crystal; case; method; remark; result
F-modified Al(111) (3.6 F nm⁻² added to the bare surface); recoil ejection of AlF from the surface, kick along the outward normal to the group AlF as a whole, which has 3 Al-Al and 2 Al-F bonds to the surface and whose Al lies 1.57 Å below the highest atom, 0.83 nm² cell at 0 K, one trajectory after a recoil of 5.645 eV; r²SCAN molecular dynamics; -; "ΔE_pot at 12.34 fs 1.07 eV; ΔE_pot at 24.54 fs 2.47 eV; ΔE_pot at 40.47 fs 3.41 eV; ΔE_pot at 69.89 fs 3.63 eV; ΔE_pot at 112.39 fs 3.45 eV; ΔE_pot at 167.96 fs 4.32 eV"
an O vacancy with added F near the interface of amorphous HfO2 on amorphous SiO2 (model 2); 1.0 Å into the amorphous HfO2 from interface 1; DFT-HSE06; "one site in one model; a lower structure may be missing; not checked against measurements"; "binding energy relative to interstitial F 6.0 Å into amorphous HfO2, bound positive, Fermi level at the amorphous HfO2 valence band edge 2.19 eV; fluorine binding energy with respect to interstitial F 6.0 Å into amorphous HfO2 (positive = bound), Fermi level in the middle of the amorphous HfO2 band gap 2.19 eV"
C on Si's site near the interface of nitrided SiO2 on the polar faces of 4H-SiC; 0.7 Å into the 4H-SiC from interface 1, the Si face, (0001), of 4H-SiC against nitrided SiO2; HISS; "one site in one model; the same calculation in HSE06 missed its lab check"; "(+1/0) charge transition level above the VBM of 4H-SiC 0.80 eV; (0/-2) charge transition level above the VBM of 4H-SiC 3.57 eV"
aq. HO2⁻ oxidation of Si(SiH3)(OH)2-SiH3 (Si-Si bond, Si cluster model); 4 further explicit waters, etchant at 1 mol/L, multistep oxidation; r²SCAN-D4/SMD//B3LYP-D4; this method missed its lab check; "Gibbs free energy of the reactant complex relative to the separated reactants at 25 °C -21.6 kJ mol⁻¹; relative Gibbs energy of TS1 (Si-O formation, 25 °C, separated reactants taken as zero) 13.3 kJ mol⁻¹; G(adduct intermediate) − G(separated reactants) at 25 °C -8.9 kJ mol⁻¹; Gibbs free energy of TS2 (Si–O formation, Si–Si and O–O cleavage, H transfer) relative to the separated reactants at 25 °C -20.6 kJ mol⁻¹; relative Gibbs energy of the post-reaction complex (25 °C, separated reactants as zero) -553.5 kJ mol⁻¹"